Simulation summary

Compound	System	Functional	net spin moment inside the atomic spheres of the GeCl at 19.91 fs [μ_B]	net spin moment inside the atomic spheres of the GeCl at 40.08 fs [μ_B]	net spin moment inside the atomic spheres of the GeCl at 61.48 fs [μ_B]	net spin moment inside the atomic spheres of the GeCl at 84.84 fs [μ_B]	net spin moment inside the atomic spheres of the GeCl at 106.15 fs [μ_B]	net spin moment inside the atomic spheres of the GeCl at 126.77 fs [μ_B]
(100)-oriented Ge slab with a 2×1 reconstruction and every dimer atom singly terminated by Cl	recoil ejection of GeCl from the surface, single MD trajectory, GeCl launched as one body with 10.4 eV at 50° to the outward normal in a random unobstructed azimuth, anchored by 3 Ge-Ge bonds, Ge 2.03 Å under the highest atom, 1.28 nm² cell, 0 K	r²SCAN molecular dynamics	0.00	0.22	0.16	0.10	0.01	0.00